DFT results

CHCHC on Ir(211) by rev-vdW-DF2 -> net QTAIM charge on the adsorbate -0.50 e, work function change upon adsorption at one adsorbate per 1.09 nm² -0.38 eV, top harmonic vibrational frequency of the adsorbed species 3033 cm-1